DFT results

With r2SCAN+U, we obtain for Ba$_{2}$O$_{6}$UV (Fm-3m) (remark: the magnetic order is undecided) a magnetic moment per atom of 0.30 μ_B/atom.
With DFT (r2SCAN), we obtain for 211 MAX phase AlCHf$_{2}$ a magnetic moment per atom of 0.00 μ_B/atom.
With DFT (r2SCAN), we obtain for lithium tetrahydridogallate (I4$_{1}$/amd) a magnetic moment per atom of 0.00 μ_B/atom.
Calculations on CaFe$_{2}$O$_{6}$Sr (Cm) with DFT (r2SCAN) (remark: the magnetic order is undecided) yield a magnetic moment per atom of 0.00 μ_B/atom.
With r2SCAN+rVV10, we obtain for Ac$_{3}$AsRb$_{2}$S$_{4}$ (P6$_{3}$/mmc) a magnetic moment per atom of 0.00 μ_B/atom.
Calculations on Ga$_{2}$(HPO$_{3}$)$_{3}$·H$_{2}$O (P1) with DFT-PBE yield a magnetic moment per atom of 0.00 μ_B/atom.
With DFT (r2SCAN), we obtain for LaMn$_{4}$N$_{8}$Th$_{3}$ (P4/mmm) a magnetic moment per atom of 0.00 μ_B/atom.
With DFT-PBE, we obtain for CeHSi$_{2}$Zr$_{2}$ (P4/mmm) a magnetic moment per atom of 0.00 μ_B/atom.
Calculations on hafnium diselenide (Pnnm) with DFT-PBE yield a magnetic moment per atom of 0.00 μ_B/atom.
Calculations on Ag$_{2}$BaSe$_{2}$ (I4/mmm) with HSEsol yield a magnetic moment per atom of 0.00 μ_B/atom.
Calculations on Er$_{2}$Ge$_{6}$Ni (Amm2) with DFT (r2SCAN) (remark: 4f moments left out) yield a magnetic moment per atom of 0.00 μ_B/atom.
With DFT (r2SCAN), we obtain for calcium fluorosilicate (R-3) a magnetic moment per atom of 0.00 μ_B/atom.
With DFT-PBE, we obtain for AgHgI$_{6}$In (C2) a magnetic moment per atom of 0.00 μ_B/atom.
With DFT-PBE, we obtain for LaEuMg (I4mm) a magnetic moment per atom of 0.00 μ_B/atom.
With r2SCAN+rVV10, we obtain for AuRb$_{3}$S (P6$_{3}$/mmc) a magnetic moment per atom of 0.00 μ_B/atom.
Calculations on Ta2VCo (Fm-3m) with DFT (r2SCAN) yield a magnetic moment per atom of 0.04 μ_B/atom.